Computed values

Rh(CH₃C(O)CHC(CH₂)O)(CO)₂ adsorbed on a (111)-oriented rhodium substrate | rev-vdW-DF2 | sum of net atomic Bader charges over the adsorbate -0.51 e | work function change upon adsorption at one adsorbate per 1.57 nm² -0.31 eV | highest harmonic vibrational frequency of the adsorbate 3062 cm^-1
gas-phase reaction Hf(NMe2)4 + H2S → Hf(NMe2)3(SH) + HNMe2 | r²SCAN-D4//PBE0-D3(BJ) (remark: not checked against measurements; the reactants first form a complex; the barrier from the reactants' complex may be much higher) | apparent enthalpy barrier of the single step at 298 K, relative to infinitely separated reactants -14.3 kJ/mol
I atom transfer from adsorbed Al(CH₃)I₂ to the Al-terminated θ-CuAl₂(001) surface, leaving Al(CH₃)I* | rev-vdW-DF2 (remark: this method puts whole depositions too far uphill) | reaction energy with each species adsorbed separately 0.05 eV
amorphous mixed oxide of indium, gallium and zinc in the atomic proportions 3:1:1, Ga atom (bonded to 4 O; to 5 O without the defect; 2.52 Å from the defect) at interstitial H (charge -1; as a hydroxyl; nearest metals Zn at 2.5 Å, Ga at 2.5 Å, Zn at 2.5 Å, In at 2.6 Å and In at 2.8 Å) | HSE06 on r²SCAN geometries (remark: such values missed their lab check; a learned potential made the glass; it may ionize in a larger cell; metals trap two of the electrons, and in HSE06 such forms are almost never as stable as charge +1; includes a lasting rearrangement of the glass) | nuclear quadrupole coupling constant C_Q of ⁷¹Ga 22.4 MHz
gaseous OsF3, name: osmium trifluoride | ωB97X-D3(BJ) | shortest Os–F bond length (central atom to ligand) 1.846 Å | maximum centre-to-ligand Os–F distance 1.859 Å | smallest F–Os–F bond angle 88 deg | max. bond angle F-Os-F 136 deg
TaN(001)/m-HfO₂(001)/TaN(001) MIM structure, O atom (bonded to 3 Hf at 1.96 to 2.22 Å; 3.6 Å into the monoclinic HfO2(001) from the electrode's outer plane) in a stack | PBEsol ΔSCF on r²SCAN geometries (remark: atoms' shifts narrowly missed their lab check; one small model of the interface; the stack has a lower, rebuilt form; the oxide's binding energies are probably too high) | BE(O 1s) from the Fermi level after calibration against a single measured line 531.96 eV
SiOCH model surface of methylated a-SiO₂ (2.8 Si-CH₃/nm², 1.4 OH/nm²), reaction O-H* + Ru(EtCp)2 → O-Ru(EtCp)* + EtCpH (Ru(EtCp)2 = bis(ethylcyclopentadienyl)ruthenium) at a full inhibitor layer of (diethylamino)trimethylsilane (bound by SiMe3(NEt2) + H* → SiC3H9* + C4H11N; 0.7 per nm²), 1.45 nm² periodic slab model | optB88-vdW//r²SCAN+rVV10 (remark: not checked against measurements; one patch of a glass that a learned potential made; the slab may have a lower form) | transition-state energy referenced to the reactants at infinite separation 1.37 eV | surface reaction barrier starting from the adsorbed state 2.45 eV | change in transition-state energy on inhibition, inhibited minus uninhibited, most favourable site on each surface 0.56 eV | E(adsorbed products) − E(separated reactants) 0.52 eV | energy of the separated products relative to the separated reactants 1.98 eV
Ga dangling bond (back-bonds to two As and one O) near Al₂O₃ on In₀.₅Ga₀.₅As(001) with a cation-terminated surface, interface 2: In₀.₅Ga₀.₅As(001)/Al₂O₃, lower In₀.₅Ga₀.₅As face, cation termination, 0.3 Å into In₀.₅Ga₀.₅As | hybrid DFT (HSE06) (remark: one site in one model) | total spin magnetization in charge state +1 0.00 Bohr magnetons | closest-neighbor bond length of the Ga atom, to O, charge state +1 1.803 Å | atomic charge of Ga in the intrinsic atomic orbital basis, charge state +1 0.62 e
amorphous In-Ga-Zn oxide (In:Ga:Zn = 3:1:2), O atom (bonded to 3 In and 1 Zn; 3.11 Å from the defect) at an O vacancy holding one H (charge +1; as H on metal; the missing O was bonded to 2 In and 1 Ga; nearest metals In at 2.0 Å, In at 2.4 Å, Ga at 2.4 Å, Ga at 3.2 Å and Zn at 3.5 Å) | DFT (r2SCAN) (remark: not checked against measurements; a learned potential made the glass; without the cell's charged background, about 0.2 eV higher per unit of positive charge; with the core hole its sign may differ) | O 1s binding energy shift without final-state effects, relative to the O average in the defect-free film 0.15 eV | O 1s binding energy shift in the initial-state approximation, relative to the same atom without the defect 0.06 eV
MoCl₅···Si(OH)(NH₂)₃ reactant complex leading to Mo(OSi(NH₂)₃)Cl₄ and HCl in the gas phase, doublet; second reactant: a molecular model of a silanol on nitride; surface modeled: silicon nitride | PW6B95-D3(BJ)//ωB97X-D3(BJ) (remark: not checked against measurements) | enthalpy at 298 K with respect to the infinitely separated reactants -79.0 kJ/mol
NiCl₂(101̄4) plus one NiCl₂ unit, reaction Ni* + PMe3(g) → Ni(PMe3)* at the added Ni atom (originally bonded to 4 Cl), in-plane supercell area: 1.44 nm2 | ωB97M-V//r²SCAN+rVV10 (remark: not checked against measurements; another spin state is close in energy) | ΔE_rxn for the ligand-uptake step -2.13 eV
Ru (P63/mmc), under a constant hydrostatic tension of 2 GPa, in shear on (0001) along [1-100], other stresses relaxed, stress and strain counted from the hydrostatic state | RPBE | true (Cauchy) shear stress when sheared by 1.4% 2.44 GPa | true (Cauchy) shear stress when sheared by 3.5% 6.01 GPa | true (Cauchy) shear stress when sheared by 7% 11.3 GPa | true (Cauchy) shear stress when sheared by 10.5% 14.7 GPa | true (Cauchy) shear stress when sheared by 12.2% 15.5 GPa | true (Cauchy) shear stress when sheared by 14% 15.1 GPa
gas-phase dissociative ionization e⁻ + PMe3 → PMe2⁺ + CH3 + 2 e⁻ | ωB97M-V//ωB97X-D3(BJ) (remark: not checked against measurements) | thermochemical reaction threshold ΔE(0 K) 10.92 eV
near-interface Si dangling bond with three N back-bonds at Si₃N₄ on both polar faces of Al₀.₂₅Ga₀.₇₅N, 5.1 Å into the amorphous Si3N4 from interface 2, the N face, (000-1), of Al0.25Ga0.75N against Si3N4, total charge 0, reaction: Si• + HF → Si-F + H | DFT (r2SCAN) (remark: one path at one site in one model; the start was held apart, and is no minimum; the path dips below its start; not checked against measurements) | IS energy referenced to the separated reactants, neutral dangling bond and gas-phase HF -0.25 eV
a 5-atom Nb cluster on W(110), lowest flat-lying form | r²SCAN+rVV10 | shortest Nb-Nb bond length in the cluster 2.72 Å | nearest-neighbour distance to surface W 2.56 Å | sum of the Bader charges of the cluster atoms 1.25 e | μ_spin(cluster), Hirshfeld 0.6 Bohr magnetons | E_adh (vs. isolated cluster at its as-adsorbed geometry, positive if bound) 22.35 eV
P63mc 4H-SiC with 2.78% Bi occupancy of the C sublattice (1.3×10²¹ cm⁻³), neutral dopants periodically arranged on hexagonal sites (4 Si neighbors, symmetry 3m), undoped lattice constants from r2SCAN, SOC omitted | DFT (r2SCAN) (remark: not checked against measurements; another form is close in energy, and other methods may prefer it) | ΔE_CBM (doped minus undoped, host cores aligned) -0.194 eV | CBM spectral weight 87 % | atom-projected weight of Bi at the conduction band edge EC 4.8 % | Ec(minority spin) − Ec(majority spin) 0.081 eV
isolated slab with 8 metal-atom layers built from bulk P42/nmc HfO₂ in the (100) orientation, Miller indices referred to a 3.6 × 3.6 × 5.2 Å cell, 4 H₂O adsorbed per 37 Å² surface cell on each side | r²SCAN+rVV10 (remark: not checked against measurements; it may have no barrier to the lower form; some molecules are loosely bound and turn easily; sensitive to the arrangement of H; only metastable) | mean cation–anion bond length in cation layer 7 (numbered from the higher-vacuum-level side) 2.156 Å | mean cation–anion bond length in cation layer 8 (numbered from the higher-vacuum-level side) 2.109 Å
the gas-phase dissociative electron attachment e⁻ + Mo(O)EtCl → MoOCl⁻ + C2H5 | r²SCAN-D4//ωB97X-D3(BJ) (remark: not checked against measurements; a ground state's spin is unsure) | thermochemical reaction threshold ΔE(0 K) 1.14 eV
CuCl2(001), reaction Cu* + Cl* + HBr(g) → CuBr* + HCl(g) at a top Cu atom (originally bonded to 4 Cl), 1.67 nm² cell | r²SCAN+rVV10 (remark: not checked against measurements; a lower magnetic state may exist) | ΔE_rxn for the ligand-uptake step -0.14 eV
wurtzite GaN alloyed with La at 8.33% of the cation sites, (0001) film, in-plane biaxial strain -3%, a single quasi-random Ga₄₄La₄N₄₈ configuration, best (lowest) unconstrained path found for reversing P in 48 f.u. | HSE06 on r²SCAN+rVV10 geometries (remark: not checked against measurements) | ferroelectric switching barrier 83.2 meV per formula unit
gaseous GaBr3(NHMe2)⁺, doublet, cation of: tribromo(dimethylamine)gallium | ωB97X-D3(BJ) | net Hirshfeld charge on the Ga atom 0.42 e | minimum Hirshfeld charge on a single Br atom -0.07 e | maximum Hirshfeld atomic charge q_max(Br) 0.09 e | Hirshfeld charge on the dimethylamine ligand 0.49 e | Ga Hirshfeld spin population 0.01 | lowest Hirshfeld spin population on a single Br atom 0.00
Σ5 (310)[001] symmetric tilt grain boundary in CsCl-type IrAl | RPBE (remark: not checked against measurements) | ideal work of separation 3.04 J m⁻²
non-crystalline In-Zn oxide of metal composition In:Zn = 1:5, O atom (neighbours Zn at 1.92 Å (which has 4 O), Zn at 1.98 Å (4 O), In at 2.18 Å (6 O), In at 2.20 Å (6 O)), sample 1, generated by quenching, no defect introduced | r²SCAN ΔSCF (remark: not checked against measurements; a learned potential made the glass) | ΔEB(O 1s) with respect to the pristine-film O average -0.23 eV
F⁻-assisted hydrolysis of the Si–N bond in the silicon nitride cluster model Si(NH₂)₂(OH)-NHSiH₃ in aqueous solution, 1 M etchant, 3 more waters treated explicitly, associative channel | ωB97M-V/SMD//B3LYP-D4 (remark: this method missed its lab check; the change with temperature is unreliable; ωB97M-V's Si-N barriers are far below those from measured etch rates) | Gibbs free energy barrier at 80 °C (largest rise from the reactants or any preceding minimum) 87.3 kJ/mol | decadic logarithm of the Eyring–Polanyi rate per bond in s⁻¹ at 80 °C with etchant at 1 mol dm⁻³ -0.1